Calculated properties

- SiH4 adsorbed on amorphous Si3N4 with 4.3 NH2 and 4.3 NH per nm², coverage 0.86 per nm², intact: r²SCAN+rVV10 (remark: one small patch, and a learned potential made the glass; the surface is metastable, as it has a lower form) smallest interatomic distance between non-bonded adsorbate Si and surface N atoms 2.93 Å, largest change in Si-H bond length on adsorption 0.018 Å